First-principles data

## ordered Hf0.5Zr0.5O2 (space group Pc), Si replacing Hf paired with H at an interstitial site, polar orthorhombic phase, Hf and Zr in alternate (001) planes, charge +1, C1 symmetry, local vibrational mode: the highest of 2, mainly a stretch of O-H
HSE06 at r²SCAN's lattice results
remark: the structure may be metastable in r2SCAN
ν_harm: 3610 cm⁻¹

## Cl_O in the Mo(110)/a-SiO2/Mo(110) stack with 1.8 excess O per nm², mixed Mo/Si site (2 Mo, 1 Si), 2.0 Å from the electrode's outermost plane at interface 1, 8.9×10¹³ cm⁻²
PBEsol results
remark: one site in one model; the defect moves or rebonds away from this site; includes another atom's leaving its site; includes a wider rearrangement of the stack; not checked against measurements
defect formation energy at the electrode Fermi level, referenced to Cl2 and O2 molecules: 1.46 eV